Computed values

compound  space group  functional  formation energy [eV per atom]
trigonal BaGeTeO$_{6}$  P312  r²SCAN  -2.0
tetragonal FeCoZn  I4mm  r²SCAN  0.0
tetragonal SbAs$_{2}$P  P4mm  r²SCAN  0.1
orthorhombic Y$_{4}$Pd$_{3}$Ag  Pmm2  r²SCAN  -0.8
rhombohedral Na$_{2}$Mn$_{3}$I$_{2}$Cl$_{6}$  R-3m  r2SCAN+U+rVV10  -1.5
cubic MgCoRhGa  F-43m  r²SCAN  -0.4
tetragonal Y$_{2}$Ir$_{4}$CuP$_{3}$  P-4m2  r²SCAN  -1.0
tetragonal Sc$_{2}$ZrSnN  P4/mmm  r²SCAN  -1.2